Simulation summary

GGA-PBEsol gives V2Te (C2/m, No. 12) (on the lattice of Ti2Te) (remark: doubtful: a control may not isolate what it is meant to, or may not be quite as described) a DOS near EF (about ±0.4 eV) of 0.792 states/eV per atom.